Simulation summary

We ran r2SCAN+SOC on a Pt-on-Ta substitution in C15 TaCr2 (1-in-8 replacement) and found that its substitution energy E_sub is 0.1 eV. When the (110) face of TaCu5 (#123) (t_film = 7.7 Å) is calculated with HSE06 (remark: doubtful: it includes the strain energy of another functional's geometry), the surface energy σ is 1.8 J/m2. We ran r²SCAN on Al9Ni4Pt2 (#146) and found that its electronic DOS in a window of about ±0.4 eV centered on the Fermi energy is 0.235 states/eV per atom and its E_mix (ref. Al3Ni2 and Al3Pt2, both P-3m1) is 14.29 meV atom⁻¹. We ran B3PW91 on a Sn-on-Hg substitution in wurtz-stannite Cu2HgSiS4 (1-in-4 replacement) and found that its theoretical widest DOS gap near the Fermi level EF is 2.054 eV and its theoretical E_LUMO − E_HOMO is 2.054 eV. We ran PBEsol on a N-on-O substitution in La3ScO (#166) (1-in-7 replacement) and found that its electronic DOS in a window of about ±0.4 eV centered on the Fermi energy is 1.004 states/eV per atom. We ran MS-PBEl on a neutral Y vacancy defect (next to 3 As, 1 S and 2 Te) in Y6As3TeS2 (#12) (36-atom simulation cell) and found that its electronic DOS in a window of about ±0.4 eV centered on the Fermi energy is 0.275 states/eV per atom. When Ba5NbN4F2 (Amm2) is calculated with r²SCAN, the cell parameter a is 7.936 Å, the cell parameter along the b axis is 10.39 Å and the c lattice constant is 6.358 Å. We ran HSE06 on an As-on-S substitution (site 5 of 8) in HgZn3S4 (#6) (1-in-16 replacement) (remark: doubtful: a missing or small moment may come from starting with too little spin, or none) and found that its theoretical widest DOS gap near the Fermi level EF is 1.462 eV, its theoretical E_LUMO − E_HOMO is 0.000 eV, its net spin magnetisation per cell is 0.000 Bohr magnetons and its maximum atom-resolved spin moment is 0.000 Bohr magnetons.